DFT results

crystal	symmetry	case	functional	remark	substitution energy E_sub [eV]
GeS2	P42/nmc	Se substituting for S, 1 in 16	r2SCAN+D3(BJ)	-	0.32
IrPd3Al4	R3	In substituting for Al (next to 6 Al, 2 Ir and 5 Pd), 1 in 16	r2SCAN	-	1.32
Pt3Si	C2/m	Ir substituting for Pt (site 2 of 3), 1 in 24	HSE06	-	0.61
In5GaP5As	P3m1	C substitutional on P (site 4 of 5), 1 in 20	MACE-MPA-0 (machine-learned potential)	-	2.69
CaYAgS3	C2/m	Cl substituting for S (next to 4 Ag and 2 Y), 1 in 18	SOGGA	-	0.29
TaSe2	-	Sb substitutional on Ta in a sheet, 1 in 12	r2SCAN+SOC	doubtful: it includes the strain energy of another functional's geometry	2.99
Ni6ZnAl8	R-3	Cu substitutional on Al (11-fold site), 1 in 16	r2SCAN	-	1.58
Ba3Ga3Si2NbO14	P321	Sb substituting for Si, 1 in 4	BLYP	doubtful: it includes the strain energy of another functional's geometry	6.65
UFe2P2	I4/mmm	Nb substitutional on U, 1 in 5	LDA	doubtful: it includes the strain energy of another functional's geometry	0.30
TiMnPtAl	F-43m	Ta substitutional on Ti, 1 in 8	AM05	doubtful: it includes the strain energy of another functional's geometry	1.13
monoclinic WO3	P21/c	Lu substitutional on W (site 2 of 2), 1 in 8	vdW-DF2	doubtful: it includes the strain energy of another functional's geometry	3.45
Be3Nb	R-3m	vanadium substitutional on Nb (16-fold site), 1 in 12	HSE06	doubtful: it includes the strain energy of another functional's geometry	0.14
Ti6PdAu	Pm-3	Zn substituting for Pd, 1 in 4	HSE06	-	0.94
VRuFePt	Pmmm	Pd substitutional on Pt, 1 in 8	r2SCAN	doubtful	0.70
Y2Rh3Ge	R-3m	Ca substitutional on Y, 1 in 8	PET-OMat-S (machine-learned potential)	-	0.74
triclinic CaGe2O5	-	Re substitutional on Ge (site 1 of 3), 1 in 8	mBEEF	doubtful: it includes the strain energy of another functional's geometry	2.10
Cd7S6Se	P1	Hg substitutional on Cd (site 4 of 7), 1 in 14	PBEsol	-	0.90
Ti4Ir7Si6	Im-3m	Nb substituting for Ti, 1 in 8	optPBE-vdW	doubtful: it includes the strain energy of another functional's geometry	1.15
La2AsSe	I41/amd	Sn substitutional on As, 1 in 8	r2SCAN	-	2.06
Nb2TiMoC4	I-4m2	Ag substitutional on Mo, 1 in 4	HSE06	doubtful: it includes the strain energy of another functional's geometry	5.24
IrPd5	P-6m2	Pt substitutional on Pd (site 2 of 3), 1 in 45	HSE06	doubtful: it includes the strain energy of another functional's geometry	-0.07
Sr2Cu3InSn4	C222	La substituting for Sr, 1 in 6	r2SCAN	-	-0.52
rock-salt YN	-	Cr substitutional on Y, 1 in 16	HSE06	-	3.60
Ta3RhCo8	P2/m	Nb substitutional on Ta (next to 10 Co and 2 Rh), 1 in 6	PET-OMAD-S (machine-learned potential)	-	0.31